Simulation summary

According to MS0, AlScCO in R-3m (remark: doubtful: it includes the strain energy of another functional's geometry) has an E_f of -1.88 eV per atom. At the LDA level, SnB2O3Cl2 in P31m (remark: doubtful: it includes the strain energy of another functional's geometry) shows an E_f of -1.86 eV per atom. At the r2SCAN+D3(BJ) level, Na2CdOTe in P4/mmm (remark: doubtful: it includes the strain energy of another functional's geometry) shows an E_f of -1.20 eV per atom. At the PET-OMat-S (machine-learned potential) level, B7N2P4As in R3m shows an E_f of -0.18 eV per atom. At the MS1 level, Ag2CaS2 in I4/mmm shows an E_f of -0.72 eV per atom. According to revTPSS, Al4GaAs5 in I-4 (remark: doubtful: it includes the strain energy of another functional's geometry) has an E_f of -0.42 eV per atom. According to PET-MAD-S 1.6 (machine-learned potential), SnInAg in P4_2/mmc has an E_f of 0.03 eV per atom. According to PET-OMAD-S (machine-learned potential), AgPd2V in P4/mmm has an E_f of -0.18 eV per atom. At the OFR2 level, KAl2NbO6 in R3 shows an E_f of -2.66 eV per atom. At the LDA level, ZrTiCu in Imma (remark: doubtful: it includes the strain energy of another functional's geometry) shows an E_f of -0.02 eV per atom. According to LAK, TiPd4 in I4/m (remark: doubtful: it includes the strain energy of another functional's geometry) has an E_f of -0.36 eV per atom. According to PBEsol, Cd2SSe in P-4m2 has an E_f of -0.59 eV per atom. According to LAK, InNiPdAl in F-43m has an E_f of -0.36 eV per atom. According to HSE06, CoNiPd in Imm2 has an E_f of -0.25 eV per atom. At the SCAN level, In4GaAl3P8 in P-4m2 (remark: doubtful: it includes the strain energy of another functional's geometry) shows an E_f of -0.49 eV per atom. At the r²SCAN level, In2AuIr in Fm-3m shows an E_f of -0.03 eV per atom. At the MS1 level, SnCa2S3 in P-3m1 shows an E_f of -1.61 eV per atom. At the optB88-vdW level, Pd3Sr2Ge in R-3m shows an E_f of -0.79 eV per atom. At the PET-OMAD-S (machine-learned potential) level, Zn4SeTe3 in R3m shows an E_f of -0.45 eV per atom. According to PBEsol, BaMg2ZnGa in I4mm has an E_f of -0.24 eV per atom. At the MACE-MPA-0 (machine-learned potential) level, ZnPdCa2P2 in P-6m2 shows an E_f of -0.89 eV per atom. At the rVV10 level, Pb5STe4 in R3m (remark: doubtful: it relaxed to a cell whose proportions differ from the given one's by over 8%) shows an E_f of -0.23 eV per atom. According to LDA, Pt8Re in I4/mmm has an E_f of -0.06 eV per atom. At the rVV10 level, Ga3TeSe2 in Cm shows an E_f of -0.47 eV per atom. At the HSE06 level, Pb2Sn3Si3 in Amm2 shows an E_f of 0.27 eV per atom. At the r2SCAN+D3(BJ)-ATM+SOC level, ZrNbCN in Pmm2 shows an E_f of -1.23 eV per atom. At the RPA@r2SCAN level, ReV2 in P-3m1 shows an E_f of -0.33 eV per atom. According to TM, Ba4SbP in Cmcm (remark: doubtful: it includes the strain energy of another functional's geometry) has an E_f of -0.85 eV per atom. According to PBEsol, Zn4ScMg in Pmmm has an E_f of -0.24 eV per atom. According to PBEsol, SnZrScC in P-6m2 has an E_f of -0.84 eV per atom. According to LDA, SbAsTe3 in C2/m has an E_f of -0.04 eV per atom. According to r2SCAN+rVV10, Ga3InAs3P in Pm has an E_f of -0.41 eV per atom.